Within r2SCAN+rVV10, wurtzite-type AlN with yttrium substituted on 50% of the cation sites (no applied stress, one quasirandom Al24Y24N48 supercell, single-domain homogeneous reversal by way of the h-BN-type structure) (remark: this method missed its lab check; real films switch at far lower fields) is found to have an ideal coercive field from the steepest point of the switching energy profile, forward of 15.1 MV/cm and an intrinsic Ec from the steepest slope of the path (backward) of 15.8 MV/cm.
Within rev-vdW-DF2//r2SCAN+rVV10, the reaction Al* + TMEDA(g) → Al(TMEDA)* (TMEDA = tetramethylethylenediamine) at a top Al atom (originally bonded to 2 O and 2 F) on amorphous Al2O3 with 7.2 F per nm² (1.11 nm² cell) (remark: not checked against measurements; one patch of a glass that a learned potential made; the surface is metastable, as it has a lower form) is found to have a ligand-uptake reaction energy of -1.94 eV.
The etch step (*N)SiF3 + COF2(g) → *N(COF) + SiF4(g) (COF2 breaking the last Si-N back bond; once the site has reacted with 2 HF) on amorphous Si3N4 with surface concentrations [F] = 4.3 nm⁻² and [NH] = 4.3 nm⁻² (initial d(Si-F) = 1.57, 1.58, 1.58 Å and d(Si-N) = 1.67 Å at the reacting Si, 1.67 Å bond broken, cell area 1.16 nm²) was studied in r2SCAN+rVV10 (remark: not checked against measurements; one patch of a glass that a learned potential made; one site of one small amorphous model; the surface is metastable, as it has a lower form), where its energy of adsorption before reaction (negative = favourable) equals -0.47 eV and its net energy change from separated reactants to separated products at the best site located equals -1.00 eV.
Within RPBE ΔSCF on r2SCAN+rVV10 geometries, an S atom (bonded to 4 W of the surface) of reacted H2S (split into S (on W) and 2 × H (on W)) on adsorbate-free W(110) (surface coverage 0.88 nm⁻²) (remark: its lab check passed, but had no case like this; other products may be lower) is found to have a S 2p3/2 binding energy (referenced to the Fermi level, calibrated to one measured line) of 161.94 eV.
Within HSE06 on r2SCAN geometries, a Ga atom (bonded to 4 O at 1.84 to 1.89 Å) in In-Ga-Zn oxide (amorphous, 2:1:1 metal atomic ratio) (non-defective cell, melt-quench realization 6) (remark: such values missed their lab check; a learned potential made the glass) is found to have a ⁷¹Ga QCC (C_Q) of -12.5 MHz.
HfRe2 (P63/mmc) (r2SCAN structure) was studied in r2SCAN, where its average Fermi velocity equals 4.45 ×10⁵ m/s.
Within r2SCAN+rVV10, wurtzite-type ZnO with magnesium substituted on 8.33% of the cation sites (zero pressure, one Zn44Mg4O48 SQS, single-domain state) is found to have an e33 (clamped-ion) of -0.64 C/m², an e33^int of 1.99 C/m² and an elastic constant C33 without internal-strain relaxation of 309 GPa.
Within r2SCAN, the fcc Cu(111) / 15 atomic planes of N-terminated rock-salt TiN(111) / fcc Cu(111) junction (listed from the bottom up, matched at 13:9:13 surface cells, strained by up to 1%, each crystal's close-packed rows turned from the last one's by 14° then 14°, the two leads aligned) (remark: an idealized interface) is found to have an interfacial interlayer distance at the lower Cu/TiN interface of 1.76 Å, a min. Cu-N interatomic distance, Cu/TiN (bottom interface) of 1.91 Å and a min. Cu-Ti interatomic distance, Cu/TiN (bottom interface) of 2.79 Å.
A defect pair of substitutional N on the O site and substitutional B on the Si site in alpha-quartz SiO2 (P3221) (charge 0, spin 1, about C1 symmetry, nucleus: O with 1 B at 1.43 Å and 1 Si at 1.61 Å, 2.34 Å from the atom with the most spin) was studied in r2SCAN on HSE06 geometries (remark: the ground state is unsure; HSE06, which gave the structure, may spread the hole too far; in a test radical the isotropic part was over 25% off the all-electron value), where its a_iso(¹⁷O) equals -17.2 MHz and its anisotropic ¹⁷O hyperfine coupling constant b (A∥ = a + 2b) equals -10.2 MHz.
An In atom (bonded to 4 O and 1 H; to 5 O without the defect; 2.14 Å from the defect) at interstitial H (charge -1; as H on metal; nearest metals In at 1.7 Å, In at 2.1 Å, In at 3.1 Å, In at 3.5 Å and Ga at 4.0 Å) in amorphous In-Ga-Zn oxide (In:Ga:Zn = 3:1:1) was studied in HSE06 on r2SCAN geometries (remark: such values missed their lab check, which had only other elements; a learned potential made the glass; usually not the lowest form at this charge; includes a lasting rearrangement of the glass), where its ¹¹⁵In quadrupole coupling C_Q (eQV_zz/h) equals 225 MHz.
Within PBEsol, Sn_i migration in hexagonal La2O3 (P-3m1) (path: the lowest for long-range travel within one plane, charge +4) (remark: not checked against measurements) is found to have an activation energy for migration of 1.57 eV.
Within rev-vdW-DF2, adsorbed CH3CH(CH3)NCH2 on Si-terminated CoSi2(111) is found to have a change in zero-point energy upon adsorption of 0.05 eV, a Bader charge on the adsorbate (net) of -1.15 e, an adsorption-induced work function change at a coverage of one adsorbate per 1.12 nm² of -0.82 eV and a largest harmonic frequency of the adsorbed species of 3017 cm-1.
A metal with a share of the trapped electrons at interstitial H (charge -1; with two electrons trapped on metals) in In-Ga-Zn oxide (amorphous, 4:1:1 metal atomic ratio) was studied in HSE06 on r2SCAN geometries (remark: such values missed their lab check, which had only other elements; a learned potential made the glass; some sites may ionize in a larger cell; some sites aren't minima in HSE06; most sites include a lasting rearrangement of the glass; most sites are probably less stable than at charge +1), where its mean magnitude of the ¹¹⁵In quadrupolar coupling constant C_Q over the 4 sites coordinated by 5 O equals 282 MHz.
gaseous BH2F (10 Pa in 100 Pa of N2) was studied in unimolecular rate theory on ωB97M-V//PBE0-D3(BJ) (remark: this method missed its lab check on main-group rates), where its log10(total rate constant/s⁻¹) for single-step unimolecular thermal decomposition at 100 °C equals -44.2, its log10(total rate constant/s⁻¹) for single-step unimolecular thermal decomposition at 200 °C equals -32.5, its log10(total rate constant/s⁻¹) for single-step unimolecular thermal decomposition at 300 °C equals -24.9 and its log10(total rate constant/s⁻¹) for single-step unimolecular thermal decomposition at 400 °C equals -19.5.
Within ωB97M-V//ωB97X-D3(BJ), gaseous H3PO4 (name: phosphoric acid) is found to have a vertical ionization energy of 11.47 eV.
Within r2SCAN+rVV10 on rescaled rev-vdW-DF2 geometries, W substituting for one Cu atom at a depth of 3.7 Å in Cu(110) (remark: the same calculation in rev-vdW-DF2 missed its lab check on pure metals) is found to have a ΔE_sub (W from W(s), Cu to Cu(s)) of 2.26 eV.
P42/nmc-phase Hf0.5Zr0.5O2 whose cation sites are 6.25% Gd and whose O sites are 1.56% vacant, the vacancies compensating the dopant (in-plane lattice fixed to the polar phase's (111) plane at 0% biaxial strain, most stable orientation of this phase, one Hf15Zr15Gd2O63 special quasirandom structure) was studied in r2SCAN+rVV10 (remark: the tetragonal cell is distorted, and is tetragonal only on average), where its mean Gd charge state from Bader partitioning, positive for electron loss equals 2.23 e, its mean Hf charge state from Bader partitioning, positive for electron loss equals 2.73 e, its mean Zr charge state from Bader partitioning, positive for electron loss equals 2.70 e and its mean O charge state from Bader partitioning, positive for electron loss equals -1.36 e.
interstitial Cl in amorphous In-Ga oxide (In:Ga = 3:1) (at a site where it rests at charge -1 as a chloride ion, with Cl bonded to In at 2.47 Å, In at 2.64 Å, Ga at 2.69 Å, Fermi level at the conduction band minimum, against ½Cl2) was studied in HISS (remark: a learned potential made the glass; not checked against measurements; one site in one model), where its formation energy of the defect in the -1 charge state equals -0.23 eV.
Within PBEsol + Boltzmann transport with a constant mean free path, Lu2Au2In (P4/mbm) (DFT-r2SCAN optimised crystal structure) (remark: not checked against measurements) is found to have a transverse orbital magnetoresistance Δρ/ρ at Bλ = 100 T nm (averaged over three axes) of 3.3 %, a transverse orbital magnetoresistance Δρ/ρ at Bλ = 1000 T nm (averaged over three axes) of 65 %, a longitudinal orbital magnetoresistance Δρ/ρ at Bℓ = 100 T nm, averaged over three axes of 2.2 % and a longitudinal orbital magnetoresistance Δρ/ρ at Bℓ = 1000 T nm, averaged over three axes of 29 %.
Within r2SCAN+rVV10, a hexagonal wurtzite AlN(0001) slab between the Co-terminated (001) surfaces of two CoAl electrodes shorted together (8 cation layers thick, CsCl-type CoAl strained to match the film, single domain with abrupt interfaces, layers numbered along the polarization direction) (remark: not checked against measurements) is found to have an average Bader charge of the cations in cation plane 1 of 2.40 e, an average Bader charge of the cations in cation plane 2 of 2.40 e, an average Bader charge of the cations in cation plane 3 of 2.40 e, an average Bader charge of the cations in cation plane 4 of 2.40 e, an average Bader charge of the cations in cation plane 5 of 2.40 e and an average Bader charge of the cations in cation plane 6 of 2.40 e.
Within ωB97M-V//PBE0-D3(BJ) in PySCF, the gas-phase reaction ZrCl2 → ZrCl + Cl (remark: not checked against measurements; a ground state's spin is unsure; spin-orbit coupling is treated only roughly) is found to have a bond-breaking enthalpy at 298 K of 521.8 kJ/mol.
Within ωB97M-V/SMD//B3LYP-D4, the aqueous substitution reaction between H3PO4 and Ta(O)(OH)2(NHTa(O)(OH)2) yielding Ta(O)(OH)2(OP(O)(OH)2) and Ta(O)(OH)2(NH2) (undissociated species, c = 1 mol/L, pure H2O as implicit solvent only) (remark: checked against only a few measurements) is found to have a free energy of reaction ΔGr (T = 25 °C) of -46.8 kJ/mol and an electronic energy change of the reaction of -58.0 kJ/mol.
One CH4 molecule in Si32P4O74 supercell representing PSG with Si/P = 8 (bottleneck of one cell, ring = 9 Si + 1 P + 10 O, d(bottleneck center–nearest atom) = 2.23 Å in the unperturbed host, guest–host d_min = 2.01 Å for H···O) was studied in r2SCAN on r2SCAN+rVV10 geometries (remark: not checked against measurements; the glass is a bond-switching model), where its permeation energy barrier ΔE_perm (top of the easiest pathway through the glass, with the free gas as zero) equals 1.50 eV and its energy barrier for diffusion along the easiest path through the glass (highest point minus lowest-energy site) equals 1.32 eV.
vacancy-compensated Gd-doped Pca2₁ ZrO2, Gd on 12.5% of cation sites and vacancies on 3.12% of O sites ((111)-oriented film, ε = +2% (biaxial), one Zr28Gd4O62 special quasirandom structure, monodomain, x1 along the long cell axis, x3 along P referenced to fluorite) was studied in r2SCAN+rVV10 (remark: not checked against measurements; the polar phase is strongly distorted; a more distorted form of the stress-free polar phase is lower; functionals disagree widely), where its piezoelectric strain coefficient d33,f of a clamped thin film, normal to the film plane equals 9.76 pm/V.